{"formula": "cubic Ru", "sg": "Fm-3m", "case": "Mg solute atom at an Ru lattice site, coherent TB on (111),", "xc": "RPBE on r²SCAN geometries", "remark": "not checked against measurements; the reference site may not be converged", "E_seg at the site nearest the fault plane, negative for binding [eV]": 0.177, "segregation energy at the lowest-energy site near the fault (negative = bound) [eV]": -0.106}
{"formula": "4H-SiC", "case": "Er substitutional on Si, polytype 4H, cubic (k) Si site, charge state -1, N_def = 1E20 cm^-3, carrier scattering of phonons omitted", "xc": "r²SCAN + T-matrix and Boltzmann transport", "remark": "this method missed its lab check on dopants that give free carriers; the defect's scattering is probably a little low", "average inverse relaxation time for phonon-defect scattering at 2 THz (force-constant change ΔK only) [ns⁻¹]": 0.41, "average inverse relaxation time for phonon-defect scattering at 3 THz (force-constant change ΔK only) [ns⁻¹]": 2.6, "average inverse relaxation time for phonon-defect scattering at 4 THz (force-constant change ΔK only) [ns⁻¹]": 13, "average inverse relaxation time for phonon-defect scattering at 6 THz (force-constant change ΔK only) [ns⁻¹]": 290, "average inverse relaxation time for phonon-defect scattering at 8 THz (force-constant change ΔK only) [ns⁻¹]": 120, "average inverse relaxation time for phonon-defect scattering at 12 THz (force-constant change ΔK only) [ns⁻¹]": 50}
{"formula": "gaseous SnHMe2⁻", "case": "singlet, anion of: hydridodimethyltin", "xc": "ωB97X-D3(BJ)", "distance from the tin centre to a ligand hydrogen atom [Å]": 1.805, "distance from the tin centre to a ligand carbon atom [Å]": 2.234, "C–Sn–C valence angle [°]": 94, "θ_C-Sn-H [°]": 94}
{"formula": "Xe–Cs pair (neutral atoms, isolated)", "case": "pair energy minus the sum of the isolated-atom energies, lowest state found", "xc": "scalar-relativistic MP2", "remark": "not checked against measurements", "pair potential V(r) at r = 0.9 Å [eV]": 549.9, "pair potential V(r) at r = 1 Å [eV]": 367.8, "pair potential V(r) at r = 1.1 Å [eV]": 255.3, "pair potential V(r) at r = 1.2 Å [eV]": 182.4, "pair potential V(r) at r = 1.3 Å [eV]": 132.8, "pair potential V(r) at r = 1.4 Å [eV]": 97.81}